Calculated properties

Compound  Symmetry  System  Functional  Remark  Result
rhombohedral Co₄CuTi₃  R3̄m  -  HSE06  -  elastic stiffness constant C33 340.6 GPa; elastic stiffness constant C44 49.67 GPa; VRH Poisson's ratio 0.356; longitudinal wave velocity of the polycrystalline aggregate 6.194 km/s; speed of sound (shear waves, polycrystal) 2.930 km/s; ΘD (elastic) 427.8 K
Pt2Ni3Sn4  P3m1  -  r²SCAN  -  elastic stiffness constant C33 261.8 GPa; elastic stiffness constant C44 59.51 GPa; VRH Poisson's ratio 0.322; longitudinal wave velocity of the polycrystalline aggregate 4.428 km/s; speed of sound (shear waves, polycrystal) 2.272 km/s; ΘD (elastic) 292.1 K
tetragonal Li₄MnPd₅  P4/mmm  -  PBEsol  not the ground state  elastic stiffness constant C33 127.2 GPa; elastic stiffness constant C44 54.25 GPa; VRH Poisson's ratio 0.323; longitudinal wave velocity of the polycrystalline aggregate 4.311 km/s; speed of sound (shear waves, polycrystal) 2.204 km/s; ΘD (elastic) 312.2 K
tetragonal CdHfN₂  I4₁/amd  -  PBEsol  -  elastic stiffness constant C33 200.6 GPa; elastic stiffness constant C44 101.8 GPa; VRH Poisson's ratio 0.292; longitudinal wave velocity of the polycrystalline aggregate 5.448 km/s; speed of sound (shear waves, polycrystal) 2.954 km/s; ΘD (elastic) 422.8 K
SrCuAsF  P4/nmm  -  PBEsol  -  elastic stiffness constant C33 76.43 GPa; elastic stiffness constant C44 40.25 GPa; VRH Poisson's ratio 0.296; longitudinal wave velocity of the polycrystalline aggregate 4.358 km/s; speed of sound (shear waves, polycrystal) 2.347 km/s; ΘD (elastic) 299.7 K
rhombohedral FLuO  R3̄m  on the lattice of DyOF  r²SCAN  -  elastic stiffness constant C33 138.7 GPa; elastic stiffness constant C44 76.90 GPa; VRH Poisson's ratio 0.278; longitudinal wave velocity of the polycrystalline aggregate 4.584 km/s; speed of sound (shear waves, polycrystal) 2.542 km/s; ΘD (elastic) 356.2 K
hexagonal BI₃  P6₃/m  at 8 GPa  LDA  -  elastic stiffness constant C33 86.18 GPa; elastic stiffness constant C44 19.13 GPa; VRH Poisson's ratio 0.278
tetragonal Al₅Ru₂Ta  I4/mmm  at 6 GPa  r²SCAN  -  elastic stiffness constant C33 243.4 GPa; elastic stiffness constant C44 115.4 GPa; VRH Poisson's ratio 0.261; longitudinal wave velocity of the polycrystalline aggregate 6.439 km/s; speed of sound (shear waves, polycrystal) 3.662 km/s; ΘD (elastic) 499.5 K
tetragonal Sc₈Si  I4/mmm  on the lattice of Hf8Si  r²SCAN  -  elastic stiffness constant C33 98.20 GPa; elastic stiffness constant C44 45.05 GPa; VRH Poisson's ratio 0.330; longitudinal wave velocity of the polycrystalline aggregate 5.962 km/s; speed of sound (shear waves, polycrystal) 3.001 km/s; ΘD (elastic) 363.7 K
Ca7Bi3O2  I4/mmm  -  PBEsol  -  elastic stiffness constant C33 40.55 GPa; elastic stiffness constant C44 27.04 GPa; VRH Poisson's ratio 0.274; longitudinal wave velocity of the polycrystalline aggregate 3.764 km/s; speed of sound (shear waves, polycrystal) 2.099 km/s; ΘD (elastic) 239.4 K
tetragonal BrCl₅Cs₂Sn  I4mm  on the lattice of Cs2GeCl5Br  PBEsol  -  elastic stiffness constant C33 21.75 GPa; elastic stiffness constant C44 10.08 GPa; VRH Poisson's ratio 0.280; longitudinal wave velocity of the polycrystalline aggregate 2.543 km/s; speed of sound (shear waves, polycrystal) 1.406 km/s; ΘD (elastic) 149.8 K
Rh2Al3  P-3m1  -  HSE06  -  elastic stiffness constant C33 288.1 GPa; elastic stiffness constant C44 37.45 GPa; VRH Poisson's ratio 0.356; longitudinal wave velocity of the polycrystalline aggregate 6.087 km/s; speed of sound (shear waves, polycrystal) 2.878 km/s; ΘD (elastic) 389.6 K
tetragonal PtRuW₂  P4/mmm  on the lattice of W2RuNi  r²SCAN  -  elastic stiffness constant C33 716.8 GPa; elastic stiffness constant C44 285.6 GPa; VRH Poisson's ratio 0.287; longitudinal wave velocity of the polycrystalline aggregate 6.168 km/s; speed of sound (shear waves, polycrystal) 3.372 km/s; ΘD (elastic) 465.0 K
Sc4Sb2PSe  P4/mmm  -  HISS  -  elastic stiffness constant C33 190.9 GPa; elastic stiffness constant C44 44.01 GPa; VRH Poisson's ratio 0.230; longitudinal wave velocity of the polycrystalline aggregate 5.683 km/s; speed of sound (shear waves, polycrystal) 3.364 km/s; ΘD (elastic) 393.7 K
tetragonal Hg₂S₄Si  I4̄2m  -  HSE06  -  elastic stiffness constant C33 53.88 GPa; elastic stiffness constant C44 24.97 GPa; VRH Poisson's ratio 0.308; longitudinal wave velocity of the polycrystalline aggregate 3.310 km/s; speed of sound (shear waves, polycrystal) 1.744 km/s; ΘD (elastic) 198.6 K
tetragonal Co₃NbSi₅  I4̄m2  -  PBEsol  -  elastic stiffness constant C33 287.6 GPa; elastic stiffness constant C44 86.75 GPa; VRH Poisson's ratio 0.307; longitudinal wave velocity of the polycrystalline aggregate 7.347 km/s; speed of sound (shear waves, polycrystal) 3.878 km/s; ΘD (elastic) 544.7 K
tetragonal Ga₂Ti₃  P4/mbm  -  HSE06  -  elastic stiffness constant C33 179.9 GPa; elastic stiffness constant C44 129.7 GPa; VRH Poisson's ratio 0.225; longitudinal wave velocity of the polycrystalline aggregate 6.624 km/s; speed of sound (shear waves, polycrystal) 3.944 km/s; ΘD (elastic) 514.1 K
rhombohedral C₄Hf₅O  R3̄m  -  PBEsol  -  elastic stiffness constant C33 428.8 GPa; elastic stiffness constant C44 160.4 GPa; VRH Poisson's ratio 0.217; longitudinal wave velocity of the polycrystalline aggregate 5.911 km/s; speed of sound (shear waves, polycrystal) 3.555 km/s; ΘD (elastic) 509.0 K
tetragonal AuMgSi₂Sr  I4̄m2  -  PBEsol  -  elastic stiffness constant C33 153.3 GPa; elastic stiffness constant C44 60.96 GPa; VRH Poisson's ratio 0.224; longitudinal wave velocity of the polycrystalline aggregate 4.891 km/s; speed of sound (shear waves, polycrystal) 2.917 km/s; ΘD (elastic) 353.6 K
Mg2ZrAu  I4/mmm  on the lattice of Mg2ZrCu  PBEsol  -  elastic stiffness constant C33 112.8 GPa; elastic stiffness constant C44 68.23 GPa; VRH Poisson's ratio 0.340; longitudinal wave velocity of the polycrystalline aggregate 4.469 km/s; speed of sound (shear waves, polycrystal) 2.198 km/s; ΘD (elastic) 276.4 K
CsCdInCl6  P312  -  PBEsol  -  elastic stiffness constant C33 17.89 GPa; elastic stiffness constant C44 6.41 GPa; VRH Poisson's ratio 0.336; longitudinal wave velocity of the polycrystalline aggregate 2.790 km/s; speed of sound (shear waves, polycrystal) 1.387 km/s; ΘD (elastic) 144.4 K
CuZr2Sb3  P-4m2  -  HSE06  -  elastic stiffness constant C33 174.2 GPa; elastic stiffness constant C44 40.81 GPa; VRH Poisson's ratio 0.278; longitudinal wave velocity of the polycrystalline aggregate 4.685 km/s; speed of sound (shear waves, polycrystal) 2.598 km/s; ΘD (elastic) 307.7 K
trigonal In₂Pt₂Zn  P3̄m1  at 8 GPa  r²SCAN  -  elastic stiffness constant C33 301.9 GPa; elastic stiffness constant C44 67.75 GPa; VRH Poisson's ratio 0.359; longitudinal wave velocity of the polycrystalline aggregate 4.370 km/s; speed of sound (shear waves, polycrystal) 2.050 km/s; ΘD (elastic) 264.1 K
rhombohedral C₃Mo₄  R3̄m  -  PBEsol  -  elastic stiffness constant C33 484.6 GPa; elastic stiffness constant C44 104.4 GPa; VRH Poisson's ratio 0.302; longitudinal wave velocity of the polycrystalline aggregate 7.202 km/s; speed of sound (shear waves, polycrystal) 3.832 km/s; ΘD (elastic) 569.9 K
Rb2CdGeTe4  I-42m  -  r²SCAN  -  elastic stiffness constant C33 50.68 GPa; elastic stiffness constant C44 7.58 GPa; VRH Poisson's ratio 0.272; longitudinal wave velocity of the polycrystalline aggregate 2.491 km/s; speed of sound (shear waves, polycrystal) 1.394 km/s; ΘD (elastic) 139.6 K
trigonal BiHInK  P3m1  -  LDA  -  elastic stiffness constant C33 20.49 GPa; elastic stiffness constant C44 14.80 GPa; VRH Poisson's ratio 0.242; longitudinal wave velocity of the polycrystalline aggregate 2.750 km/s; speed of sound (shear waves, polycrystal) 1.605 km/s; ΘD (elastic) 177.2 K
trigonal B₂F₂O₃Sr  P31m  -  PBEsol  -  elastic stiffness constant C33 117.9 GPa; elastic stiffness constant C44 44.59 GPa; VRH Poisson's ratio 0.203; longitudinal wave velocity of the polycrystalline aggregate 6.522 km/s; speed of sound (shear waves, polycrystal) 3.979 km/s; ΘD (elastic) 610.8 K
rhombohedral Mo₃NbTa₂  R3̄m  on the lattice of Hf2NbMo3  HSE06  -  elastic stiffness constant C33 296.1 GPa; elastic stiffness constant C44 63.13 GPa; VRH Poisson's ratio 0.329; longitudinal wave velocity of the polycrystalline aggregate 5.025 km/s; speed of sound (shear waves, polycrystal) 2.536 km/s; ΘD (elastic) 321.6 K
tetragonal SnTe₃  P4/nmm  -  LDA  -  elastic stiffness constant C33 85.65 GPa; elastic stiffness constant C44 5.27 GPa; VRH Poisson's ratio 0.365
hexagonal InTiZn  P6₃/mmc  -  PBEsol  -  elastic stiffness constant C33 186.5 GPa; elastic stiffness constant C44 72.59 GPa; VRH Poisson's ratio 0.255; longitudinal wave velocity of the polycrystalline aggregate 5.086 km/s; speed of sound (shear waves, polycrystal) 2.916 km/s; ΘD (elastic) 374.0 K
rhombohedral CaCdHP  R3̄m  -  r²SCAN  -  elastic stiffness constant C33 82.99 GPa; elastic stiffness constant C44 40.14 GPa; VRH Poisson's ratio 0.218; longitudinal wave velocity of the polycrystalline aggregate 5.143 km/s; speed of sound (shear waves, polycrystal) 3.088 km/s; ΘD (elastic) 381.6 K
Ca3LaPd4  P4/mmm  -  r²SCAN  -  elastic stiffness constant C33 88.40 GPa; elastic stiffness constant C44 19.98 GPa; VRH Poisson's ratio 0.324; longitudinal wave velocity of the polycrystalline aggregate 3.836 km/s; speed of sound (shear waves, polycrystal) 1.956 km/s; ΘD (elastic) 231.6 K